Calculated properties

Ag<sub>2</sub>MnS<sub>3</sub> (No. 9) by DFT (r2SCAN) -> net magnetization 0.50 μB per atom
Ti3In (I4/mmm) by DFT (r2SCAN) -> net magnetization 0.00 μB per atom
Sr<sub>2</sub>CoTiO<sub>6</sub> (No. 225) by r²SCAN+U -> net magnetization 0.00 μB per atom
MnRh<sub>2</sub>S<sub>4</sub> (No. 227) by DFT (r2SCAN) -> net magnetization 0.00 μB per atom
Rb2ReO2F4 (Cmc21) by DFT (r2SCAN) -> net magnetization 0.00 μB per atom
Rb<sub>2</sub>CoTiS<sub>4</sub> (No. 70) by r²SCAN+rVV10 -> net magnetization 0.00 μB per atom
MnPuF<sub>6</sub> (No. 225) by r²SCAN+U -> net magnetization 1.12 μB per atom
MnCr<sub>2</sub>HfS<sub>6</sub> (No. 146) by DFT (r2SCAN) -> net magnetization 0.10 μB per atom
Mn<sub>2</sub>Co<sub>4</sub>GaSi (No. 166) by DFT (r2SCAN) -> net magnetization 1.14 μB per atom
Ni<sub>4</sub>Rh<sub>4</sub>Zn (No. 139) by DFT (r2SCAN) -> net magnetization 0.77 μB per atom
Ra<sub>4</sub>AcMn<sub>3</sub>O<sub>12</sub> (No. 166) by r²SCAN+U -> net magnetization 0.40 μB per atom
Fe<sub>5</sub>Si (No. 123) by DFT (r2SCAN) -> net magnetization 2.05 μB per atom
Sc5Sb2P (Pnma) by DFT (r2SCAN) -> net magnetization 0.00 μB per atom
Ba<sub>3</sub>UZrS<sub>6</sub> (No. 167) by r²SCAN+rVV10 -> net magnetization 0.00 μB per atom
Pd<sub>3</sub>CrSe<sub>4</sub> (No. 215) by DFT (r2SCAN) -> net magnetization 0.00 μB per atom
Sr<sub>3</sub>Sb (No. 62) by r²SCAN+rVV10 -> net magnetization 0.25 μB per atom
NaCu<sub>3</sub>VS<sub>4</sub> (No. 215) by DFT (r2SCAN) -> net magnetization 0.11 μB per atom
MnPt<sub>5</sub>Sb (No. 123) by DFT (r2SCAN) -> net magnetization 0.66 μB per atom
Sc<sub>2</sub>HgTl (No. 225) by DFT (r2SCAN) -> net magnetization 0.22 μB per atom
Gd<sub>5</sub>YN<sub>6</sub> (No. 12) by DFT (r2SCAN) -> net magnetization 2.92 μB per atom
NiPt4Ga (Cmmm) by DFT (r2SCAN) -> net magnetization 0.23 μB per atom
Sc<sub>2</sub>InSn (No. 123) by DFT (r2SCAN) -> net magnetization 0.00 μB per atom
Mn<sub>6</sub>O<sub>5</sub>F<sub>7</sub> (No. 5) by r²SCAN+U -> net magnetization 1.39 μB per atom
Sc11In9Ga4 (Cmmm) by DFT (r2SCAN) -> net magnetization 0.00 μB per atom
La<sub>2</sub>ScGe<sub>2</sub> (No. 127) by DFT (r2SCAN) -> net magnetization 0.11 μB per atom
Ti<sub>3</sub>Nb (No. 194) by DFT (r2SCAN) -> net magnetization 0.00 μB per atom
GdTcSi (P4/nmm) by DFT (r2SCAN) -> net magnetization 0.00 μB per atom
PuTiO5 (C2/m) by DFT (r2SCAN) -> net magnetization 0.00 μB per atom
Al2AmTe4 (P4/nbm) by r²SCAN+rVV10 -> net magnetization 1.00 μB per atom
Cs<sub>5</sub>Eu<sub>2</sub>F<sub>13</sub> (No. 12) by DFT (r2SCAN) -> net magnetization 0.50 μB per atom
ZnMnScS<sub>4</sub> (No. 74) by DFT (r2SCAN) -> net magnetization 0.57 μB per atom
Ti6AlSb (Amm2) by DFT (r2SCAN) -> net magnetization 0.00 μB per atom